AuIn$_9$Ni$_5$ (space group P31m); DFT (PBEsol); elastic constant C33 211.8 GPa; elastic constant C44 52.27 GPa; Poisson's ratio (Hill average) 0.304; longitudinal speed of sound in a polycrystal 4.292 km/s; transverse speed of sound in a polycrystal 2.278 km/s; elastic Debye temperature 289.0 K
Ba5As2OSe (space group P4/mmm); DFT (PBEsol); elastic constant C33 77.28 GPa; elastic constant C44 18.17 GPa; Poisson's ratio (Hill average) 0.264; longitudinal speed of sound in a polycrystal 3.701 km/s; transverse speed of sound in a polycrystal 2.096 km/s; elastic Debye temperature 215.5 K
Na$_3$SSe$_3$V (space group R3m); DFT (r2SCAN); elastic constant C33 11.87 GPa; elastic constant C44 6.40 GPa; Poisson's ratio (Hill average) 0.335; longitudinal speed of sound in a polycrystal 2.595 km/s; transverse speed of sound in a polycrystal 1.292 km/s; elastic Debye temperature 123.5 K
C$_4$MoZr$_3$ (space group R$\bar{3}$m); DFT (r2SCAN); elastic constant C33 486.9 GPa; elastic constant C44 195.1 GPa; Poisson's ratio (Hill average) 0.213; longitudinal speed of sound in a polycrystal 8.428 km/s; transverse speed of sound in a polycrystal 5.091 km/s; elastic Debye temperature 726.3 K
Nb3Mo3Ni2 (space group P4mm); DFT (PBEsol); elastic constant C33 301.0 GPa; elastic constant C44 90.47 GPa; Poisson's ratio (Hill average) 0.346; longitudinal speed of sound in a polycrystal 5.800 km/s; transverse speed of sound in a polycrystal 2.811 km/s; elastic Debye temperature 381.5 K
Cu$_2$Sn$_4$VZr (space group P4mm); DFT (r2SCAN); elastic constant C33 149.9 GPa; elastic constant C44 33.92 GPa; Poisson's ratio (Hill average) 0.314; longitudinal speed of sound in a polycrystal 4.474 km/s; transverse speed of sound in a polycrystal 2.328 km/s; elastic Debye temperature 291.3 K
PtTl2F6 (space group P-3m1); DFT (PBEsol); elastic constant C33 35.01 GPa; elastic constant C44 8.17 GPa; Poisson's ratio (Hill average) 0.352; longitudinal speed of sound in a polycrystal 2.268 km/s; transverse speed of sound in a polycrystal 1.082 km/s; elastic Debye temperature 143.6 K
Al$_2$MgO$_6$Sn (space group P$\bar{3}$m1); HSE06+D3; elastic constant C33 50.64 GPa; elastic constant C44 35.36 GPa; Poisson's ratio (Hill average) 0.216
Ag$_2$BeS$_4$Sn (space group I$\bar{4}$2m); DFT (r2SCAN); elastic constant C33 101.4 GPa; elastic constant C44 26.00 GPa; Poisson's ratio (Hill average) 0.351; longitudinal speed of sound in a polycrystal 4.556 km/s; transverse speed of sound in a polycrystal 2.183 km/s; elastic Debye temperature 264.4 K
NaPdSr$_3$ (space group I4mm); DFT (PBEsol); elastic constant C33 18.19 GPa; elastic constant C44 7.01 GPa; Poisson's ratio (Hill average) 0.258; longitudinal speed of sound in a polycrystal 2.918 km/s; transverse speed of sound in a polycrystal 1.667 km/s; elastic Debye temperature 159.6 K
Pt2AgIn4 (space group R-3m); DFT (r2SCAN); elastic constant C33 146.2 GPa; elastic constant C44 27.39 GPa; Poisson's ratio (Hill average) 0.380; longitudinal speed of sound in a polycrystal 3.326 km/s; transverse speed of sound in a polycrystal 1.465 km/s; elastic Debye temperature 175.7 K
Au$_3$Nb$_4$ (space group P6/mmm); HISS; elastic constant C33 341.3 GPa; elastic constant C44 78.01 GPa; Poisson's ratio (Hill average) 0.350; longitudinal speed of sound in a polycrystal 4.685 km/s; transverse speed of sound in a polycrystal 2.251 km/s; elastic Debye temperature 289.4 K
Ag$_3$BiCsRb$_2$Sb (space group R3m); DFT (PBEsol); elastic constant C33 33.16 GPa; elastic constant C44 11.80 GPa; Poisson's ratio (Hill average) 0.282; longitudinal speed of sound in a polycrystal 2.324 km/s; transverse speed of sound in a polycrystal 1.280 km/s; elastic Debye temperature 131.3 K
AsPaTe (space group P4/nmm); DFT (PBEsol); elastic constant C33 131.1 GPa; elastic constant C44 45.47 GPa; Poisson's ratio (Hill average) 0.304; longitudinal speed of sound in a polycrystal 3.841 km/s; transverse speed of sound in a polycrystal 2.039 km/s; elastic Debye temperature 234.1 K
Fe3Al3Si (space group R-3m); DFT (r2SCAN); elastic constant C33 334.6 GPa; elastic constant C44 115.2 GPa; Poisson's ratio (Hill average) 0.228; longitudinal speed of sound in a polycrystal 8.037 km/s; transverse speed of sound in a polycrystal 4.772 km/s; elastic Debye temperature 679.5 K
Ni$_2$SbZr (space group P6$_3$/mmc); DFT (r2SCAN); elastic constant C33 212.9 GPa; elastic constant C44 76.78 GPa; Poisson's ratio (Hill average) 0.311; longitudinal speed of sound in a polycrystal 5.372 km/s; transverse speed of sound in a polycrystal 2.814 km/s; elastic Debye temperature 373.4 K